{"compound": "a single S adatom on W(100)", "method": "PBEsol", "remark": "not checked against measurements", "Eb of the adatom relative to the free atom (negative = bound) [eV]": -7.054}
{"compound": "NH2/NH-terminated β-Si3N4(0001) (6.0 NH2 nm⁻², 6.0 NH nm⁻²)", "system": "band of the N-H stretch of weakly hydrogen-bonded NH bonded to two Si (one mode per cell) at the reacting site after the step N-H* + SiHCl3 → N-SiHCl2* + HCl, simulation cell of 1.5 nm²", "method": "rev-vdW-DF2", "remark": "not checked against measurements; the product may have lower forms", "out-of-plane IR intensity per cell [km/mol]": 13}
{"compound": "aqueous conversion of [V(C2H5NO2)(OH)(H2O)4]²⁺ (octahedral, triplet, ligand bound by 1 carboxyl O, protonated at amine N) to [V(C2H4NO2)(H2O)4]²⁺ (octahedral, triplet, ligand bound by 1 amine N and 1 carboxyl O)", "system": "balanced by liquid water; ligand, in any protonation state: glycinate", "method": "PBE0-D3(BJ)/SMD//B3LYP-D4 with no outer waters", "remark": "not checked against measurements", "ΔG⦵ at 25 °C [kJ mol⁻¹]": 11.8}
{"compound": "Co(CO)* → Co* + CO* step on silicon-terminated CoSi2(111)", "method": "RPBE//rev-vdW-DF2", "remark": "this method puts whole depositions too far uphill", "reaction energy at infinite separation of the adsorbed species [eV]": 0.53}